Simulation summary

Crystal	Symmetry	Functional	Volume [Å³ per atom]
GeBiTe2	P2/m	GGA-PBEsol	29.5